DFT results

With HSE06, we obtain for AgBi2NaO16W4 (Cm) a formation energy referenced to the C2/m phases of AgBiW2O8 and NaBiW2O8 of 0.136 meV/atom.